Simulation summary

Q: What does HSE06 ΔSCF on r2SCAN+rVV10 geometries give for a surface Al atom (bonded to 2 F and 3 O; 1.1 Å below the adsorbate-free surface's top heavy atom) beside reacted CH2 (turned into CH2F (with F from the slab, on Al)) on fluorinated α-Al2O3(0001), with 15.3 bridging F per nm² (coverage 0.73 per nm²) (remark: its lab check passed, but had no case like this; other products may be lower)?
A: The Al 2p3/2 relative binding energy (substrate line set to zero) is 0.48 eV.

Q: What does r2SCAN ΔSCF on r2SCAN+rVV10 geometries give for a surface Al atom (bonded to 3 N, and to F of the adsorbate; 0.1 Å below the adsorbate-free surface's top heavy atom) beside reacted hexafluoroacetylacetone (enol) (split into C5H2F5O2 (on Al and N) and F (on Al)) on pristine AlN (10-10) facet (θ = 1.08 nm⁻²) (remark: its lab check passed, but had no case like this; other products may be lower)?
A: The Al 2p3/2 relative binding energy (substrate line set to zero) is 0.90 eV, the initial-state contribution to the substrate-referenced aluminum 2p3/2 binding-energy shift is 0.66 eV and the final-state contribution to the Al 2p3/2 core-level shift relative to the substrate peak is 0.24 eV.

Task: estimate the PBEsol ΔSCF on r2SCAN+rVV10 geometries result for an Al atom (bonded to 3 C, and to O of the surface) of intact adsorbed AlEt3 on dehydrated amorphous SiO2 surface exposing strained silicon atoms and bearing 1.4 free OH groups per square nanometer (θ = 0.69 nm⁻²) (remark: not checked against measurements; one small patch, and a learned potential made the glass; the surface is metastable, as it has a lower form; at best metastable, as a reacted form is lower).
Answer: Al 2p3/2 core-electron binding energy shift (ΔCEBE) from Al attached to 3 C in gaseous Al(C2H5)3 -1.32 eV

Task: estimate the r2SCAN ΔSCF on r2SCAN+rVV10 geometries result for an Al atom (in C2H6Al; bonded to 2 C, and to 2 S of the surface) of the adsorbed product of the step S-H* + AlMe3 → S-AlMe2* + CH4 on Ge(100)(2×1) with 0.5 ML SH and 0.5 ML H paired on each dimer, with SH confined to one side of the row (θ = 0.78 nm⁻²) (remark: not checked against measurements; the product may have lower forms).
Answer: core-level shift (CLS) of Al 2p3/2 relative to aluminum coordinated to 3 C in the free AlMe3 molecule -1.54 eV, initial-state contribution to the Al 2p3/2 core-level binding-energy shift relative to Al bonded to 3 C in gaseous AlMe3 0.54 eV and final-state (screening) contribution to the Al 2p3/2 core-level shift relative to Al bonded to 3 C in gaseous AlMe3 -2.08 eV

Q: What does PBEsol ΔSCF on r2SCAN+rVV10 geometries give for an Al atom (in C4H10AlO; bonded to O and C, and to 2 Pt of the surface) of the adsorbed product of the step AlMe2(OiPr) → AlMe(OiPr)* + Me* on pristine platinum (111) substrate (θ = 0.94 nm⁻²) (remark: not checked against measurements; the program warned about the relaxation's electronic state; the product may have lower forms)?
A: The core-level Al 2p3/2 binding-energy shift (relative to Al bonded to O and 2 C in gaseous AlMe2(OiPr), after adding the adsorbate-free surface's work function) is -1.12 eV.

Task: estimate the PBEsol ΔSCF on r2SCAN+rVV10 geometries result for an Al atom (in CH3AlCl; bonded to C and Cl, and to 3 O of the surface) of the adsorbed product of the step O-H* + AlMe2Cl → O-AlMeCl* + CH4 on amorphous Ta2O5 with 4.7 OH groups/nm² (θ = 0.79 nm⁻²) (remark: not checked against measurements; one small patch, and a learned potential made the glass; the surface is metastable, as it has a lower form; the product may have lower forms).
Answer: ΔBE(Al 2p3/2) vs. Al bonded to 2 C and Cl in AlMe2Cl(g) -2.08 eV

Task: estimate the r2SCAN ΔSCF on r2SCAN+rVV10 geometries result for an Al atom (bonded to O and 2 C, and to O of the surface) of intact adsorbed AlMe2(OiPr) on clean anatase TiO2(101) surface (θ = 0.86 nm⁻²) (remark: not checked against measurements).
Answer: Al 2p3/2 core-level shift relative to Al bonded to O and 2 C in gas-phase AlMe2(OiPr) -1.02 eV, initial-state part of the Al 2p3/2 shift (relative to Al bonded to O and 2 C in gaseous AlMe2(OiPr)) 0.41 eV and Al 2p3/2 final-state (relaxation) shift relative to Al bonded to O and 2 C in gas-phase DMAI -1.43 eV

Q: What does RPBE ΔSCF on r2SCAN+rVV10 geometries give for an Al atom (bonded to 3 Ru of the surface) of the adsorbed product of the step AlMe2* → AlMe* + Me* (earlier: AlMe3 monomer dissociates at its bond to Me) on pristine ruthenium (0001) substrate (θ = 0.99 nm⁻²) (remark: not checked against measurements; one Me had left the Al atom beforehand, which the equation doesn't show; the product may have lower forms)?
A: The core-level Al 2p3/2 binding-energy shift (relative to Al bonded to 3 C in gaseous AlMe3, after adding the adsorbate-free surface's work function) is -2.38 eV.

Q: What does PBEsol ΔSCF on r2SCAN+rVV10 geometries give for an Al atom (in C4H10AlO; bonded to O and C, and to 2 O of the surface) of the adsorbed product of the step AlMe2(OiPr) → AlMe(OiPr)* + Me* on bare w-ZnO(10-10) (θ = 0.75 nm⁻²) (remark: not checked against measurements; the product may have lower forms)?
A: The Al 2p3/2 core-level shift relative to Al bonded to O and 2 C in gas-phase AlMe2(OiPr) is -0.59 eV.

Q: What does HSE06 ΔSCF on r2SCAN+rVV10 geometries give for an Al atom (bonded to 2 C and Cl, and to O of the surface) of intact adsorbed AlMe2Cl on bare monoclinic ZrO2(-111) (coverage 0.75 per nm²) (remark: not checked against measurements)?
A: The ΔBE(Al 2p3/2) vs. Al bonded to 2 C and Cl in AlMe2Cl(g) is -2.23 eV.

Q: What does PBEsol ΔSCF on r2SCAN+rVV10 geometries give for an Al atom (in CH3Al; bonded to C, and to 3 Rh of the surface) of the adsorbed product of the step AlMe2* → AlMe* + Me* (earlier: AlMe3 monomer dissociates at its bond to Me) on pristine rhodium (111) substrate (θ = 1.01 nm⁻²) (remark: not checked against measurements; the product may have lower forms)?
A: The core-level Al 2p3/2 binding-energy shift (relative to Al bonded to 3 C in gaseous AlMe3, after adding the adsorbate-free surface's work function) is -1.79 eV.

Task: estimate the all-electron r2SCAN ΔSCF on r2SCAN+rVV10 geometries result for an Al atom (bonded to 4 Cl; one of 2 alike) of gaseous aluminium trichloride dimer (Al2Cl6) (isolated gas-phase molecule) (remark: its lab check passed, but lacked some of these elements).
Answer: Al 2p3/2 core-level shift with respect to Al bound to 3 Cl atoms in gaseous AlCl3 -0.07 eV

Task: estimate the r2SCAN ΔSCF on r2SCAN+rVV10 geometries result for an Al atom (bonded to O and 2 C, and to N of the surface) of intact adsorbed AlMe2(OiPr) on bare GaN(10-10) (coverage 1.01 per nm²) (remark: not checked against measurements; at best metastable, as a reacted form is lower).
Answer: Al 2p3/2 core-level shift relative to Al bonded to O and 2 C in gas-phase AlMe2(OiPr) -1.92 eV, initial-state part of the Al 2p3/2 shift (relative to Al bonded to O and 2 C in gaseous AlMe2(OiPr)) -0.38 eV and Al 2p3/2 final-state (relaxation) shift relative to Al bonded to O and 2 C in gas-phase DMAI -1.54 eV

Q: What does PBEsol ΔSCF on r2SCAN+rVV10 geometries give for an Al atom (bonded to 3 C, and to N of the surface) of intact adsorbed AlMe3 on amorphous Si3N4 with surface densities of 4.3 F per nm² and 4.3 NH per nm² (θ = 0.86 nm⁻²) (remark: not checked against measurements; one small patch, and a learned potential made the glass; the surface is metastable, as it has a lower form)?
A: The core-level shift (CLS) of Al 2p3/2 relative to aluminum coordinated to 3 C in the free AlMe3 molecule is -2.64 eV.